Computed values

We ran TPSS on a sheet of InGaSe2 in R3m (2 layers) (remark: doubtful) and found that its electron affinity is 4.62 eV. We ran r2SCAN meta-GGA on a (100) slab of Li₂CaSiO₄ in I4̄2m (7.5 Å film) and found that its electron affinity is 2.98 eV. We ran DFT-LDA on a (100) slab of LaCuOS in P4/nmm (5.9 Å film) and found that its electron affinity is 2.91 eV. When a sheet of Hf2S2SeTe is calculated with DFT (PBE), the electron affinity is 4.82 eV. When a (101) thin film of GeO₂ (about 7 Å thick) is calculated with DFT (PBEsol), the electron affinity is 5.07 eV. When a freestanding sheet of Pt₃Te₂Se₄ is calculated with DFT (PBEsol), the electron affinity is 4.25 eV. We ran HSE06@PBE on the (010) surface of In3AlGa2P3As3 in Cm (6.1 Å film) and found that its electron affinity is 4.57 eV. We ran DFT-LDA on the (110) surface of GeSe2 in I-42d (8.6 Å film) and found that its electron affinity is 4.67 eV. When a (010) slab of Y₂Hf₂O₇ in C2/m (9.4 Å film) is calculated with DFT-LDA, the electron affinity is 2.26 eV. When a (112̄0) slab of GaVC₂ in R3m (9.9 Å film) is calculated with DFT-LDA, the electron affinity is 4.18 eV. We ran PBE+D3(BJ) on a sheet of 3R-WS2 in R3m (1 layer) and found that its electron affinity is 3.72 eV. We ran DFT-LDA on a (010) slab of Ta₂AsP in Imm2 (3.4 Å film) and found that its electron affinity is 5.02 eV. When the (100) surface of GaAl3N4 in Pmn21 (6.3 Å film) is calculated with DFT (PBEsol), the electron affinity is 3.37 eV. We ran LAK on a freestanding sheet of Al₅GaSe₆ (remark: doubtful) and found that its electron affinity is 3.37 eV. When a (112̄0) slab of α-LiAlO₂ (5.6 Å film) is calculated with DFT (PBEsol), the electron affinity is 2.46 eV. We ran DFT-LDA on a (112̄0) slab of GaAlSb₂ in R3m (8.7 Å film) and found that its electron affinity is 4.22 eV. We ran r²SCAN+D4 on a (112̄0) slab of In₂GaAs₂Sb in P3m1 (8.6 Å film) and found that its electron affinity is 3.88 eV. We ran DFT (PBE) on a (010) slab of Sc₃InAlN₅ in Imm2 (6.8 Å film) and found that its electron affinity is 2.78 eV. When the (010) surface of SnSiO4 in P21/c (9.1 Å film) is calculated with DFT (PBEsol), the electron affinity is 5.82 eV. When a (112̄0) slab of CaInAl₂As in P3m1 (4.4 Å film) is calculated with DFT (PBE), the electron affinity is 3.58 eV. When a (110) thin film of SrTe (about 9 Å thick) is calculated with DFT (PBE), the electron affinity is 2.53 eV. We ran HSE06@PBE on a (0001) slab of Lu₂S₃ in R3̄c (6.0 Å film) and found that its electron affinity is 2.40 eV. We ran HSE06@PBE on a (110) slab of elpasolite-type Cs₂AgInF₆ (6.4 Å film) and found that its electron affinity is 3.30 eV. We ran r²SCAN+rVV10 on a freestanding sheet of HfZr₂Se₆ in P3̄1m (2 layers) and found that its electron affinity is 5.23 eV.